Q: What does DFT-r2SCAN give for hcp Ag (space group P63/mmc) (-0.5% biaxial strain in the (0001) plane)?
A: The bulk resistivity × MFP, basal plane is 8.245 10⁻¹⁶ Ω m², the c-axis resistivity–mean free path product is 8.866 10⁻¹⁶ Ω m² and the average in-plane stress (σxx + σyy)/2 (tensile > 0) is -0.875 GPa.

Q: What does WC give for intermetallic RuCu (space group P-6m2, No. 187)?
A: The bulk resistivity × MFP, basal plane is 4.151 10⁻¹⁶ Ω m² and the c-axis resistivity–mean free path product is 5.869 10⁻¹⁶ Ω m².

Q: What does DFT-PBEsol give for NiAs-type SnCu (-2% uniaxial strain along [0001])?
A: The bulk resistivity × MFP, basal plane is 8.405 10⁻¹⁶ Ω m², the c-axis resistivity–mean free path product is 9.847 10⁻¹⁶ Ω m², the E_strained − E_unstrained is 3.401 meV per atom and the applied uniaxial stress (σ > 0 for tension) is -2.958 GPa.

Task: estimate the DFT-r2SCAN result for rock-salt TiN (space group Fm-3m) (+3.6% uniaxial strain along [001]).
Answer: bulk resistivity × MFP, basal plane 5.928 10⁻¹⁶ Ω m², c-axis resistivity–mean free path product 6.289 10⁻¹⁶ Ω m², E_strained − E_unstrained 19.77 meV per atom and applied uniaxial stress (σ > 0 for tension) 16.74 GPa

Q: What does DFT-PBEsol give for Nb2WCN2 (space group P3m1, No. 156)?
A: The bulk resistivity × MFP, basal plane is 29.57 10⁻¹⁶ Ω m², the c-axis resistivity–mean free path product is 91.58 10⁻¹⁶ Ω m², the VRH Poisson's ratio is 0.228, the polycrystalline longitudinal sound velocity is 7.883 km s⁻¹, the polycrystalline transverse sound velocity is 4.680 km s⁻¹ and the Debye temperature (elastic) is 703.1 K.

Q: What does DFT-PBEsol give for hafnium ruthenium platinum silicide (HfRuPtSi2) (space group I-4m2, No. 119)?
A: The bulk resistivity × MFP, basal plane is 16.22 10⁻¹⁶ Ω m², the c-axis resistivity–mean free path product is 9.503 10⁻¹⁶ Ω m², the VRH Poisson's ratio is 0.309, the polycrystalline longitudinal sound velocity is 5.404 km s⁻¹, the polycrystalline transverse sound velocity is 2.839 km s⁻¹ and the Debye temperature (elastic) is 381.4 K.

Q: What does DFT-PBE give for γ-TiAl (space group P4/mmm) (+1.5% biaxial strain in the (001) plane)?
A: The bulk resistivity × MFP, basal plane is 8.418 10⁻¹⁶ Ω m², the c-axis resistivity–mean free path product is 10.61 10⁻¹⁶ Ω m², the E_strained − E_unstrained is 3.955 meV per atom and the average in-plane stress (σxx + σyy)/2 (tensile > 0) is 2.415 GPa.

Task: estimate the DFT-r2SCAN result for copper (+1.5% biaxial strain in the (001) plane).
Answer: bulk resistivity × MFP, basal plane 6.593 10⁻¹⁶ Ω m², c-axis resistivity–mean free path product 6.682 10⁻¹⁶ Ω m², E_strained − E_unstrained 1.512 meV per atom and average in-plane stress (σxx + σyy)/2 (tensile > 0) 1.573 GPa

Task: estimate the PW91 result for beta-tin (at 6 GPa).
Answer: bulk resistivity × MFP, basal plane 7.735 10⁻¹⁶ Ω m² and c-axis resistivity–mean free path product 9.066 10⁻¹⁶ Ω m²

Task: estimate the DFT-PBEsol result for NiAs-type lanthanum monoiodide.
Answer: bulk resistivity × MFP, basal plane 21.95 10⁻¹⁶ Ω m² and c-axis resistivity–mean free path product 43.04 10⁻¹⁶ Ω m²

Q: What does DFT (LDA) give for palladium (-1.2% uniaxial strain along [001])?
A: The bulk resistivity × MFP, basal plane is 3.968 10⁻¹⁶ Ω m², the c-axis resistivity–mean free path product is 4.109 10⁻¹⁶ Ω m², the E_strained − E_unstrained is 0.559 meV per atom and the applied uniaxial stress (σ > 0 for tension) is -1.081 GPa.

Q: What does DFT-PBEsol give for intermetallic Hf2Pd (space group I4/mmm, No. 139)?
A: The bulk resistivity × MFP, basal plane is 12.09 10⁻¹⁶ Ω m² and the c-axis resistivity–mean free path product is 12.18 10⁻¹⁶ Ω m².

Q: What does DFT-PBEsol give for platinum (+1.5% biaxial strain in the (001) plane)?
A: The bulk resistivity × MFP, basal plane is 3.540 10⁻¹⁶ Ω m², the c-axis resistivity–mean free path product is 3.443 10⁻¹⁶ Ω m², the E_strained − E_unstrained is 4.074 meV per atom and the average in-plane stress (σxx + σyy)/2 (tensile > 0) is 3.013 GPa.

Q: What does DFT-PBEsol give for Al (space group Fm-3m) (-2% uniaxial strain along [001])?
A: The bulk resistivity × MFP, basal plane is 5.008 10⁻¹⁶ Ω m², the c-axis resistivity–mean free path product is 5.205 10⁻¹⁶ Ω m² and the applied uniaxial stress (σ > 0 for tension) is -2.228 GPa.

Task: estimate the DFT-r2SCAN result for B1 tantalum monocarbide (+1.6% biaxial strain in the (001) plane, other dimensions held).
Answer: bulk resistivity × MFP, basal plane 7.169 10⁻¹⁶ Ω m², c-axis resistivity–mean free path product 7.096 10⁻¹⁶ Ω m², E_strained − E_unstrained 14.42 meV per atom and average in-plane stress (σxx + σyy)/2 (tensile > 0) 12.55 GPa

Task: estimate the DFT-PBEsol result for Cu3Au-type HfIr3 (-1.2% biaxial strain in the (001) plane).
Answer: bulk resistivity × MFP, basal plane 7.827 10⁻¹⁶ Ω m², c-axis resistivity–mean free path product 8.050 10⁻¹⁶ Ω m², E_strained − E_unstrained 6.026 meV per atom and average in-plane stress (σxx + σyy)/2 (tensile > 0) -5.517 GPa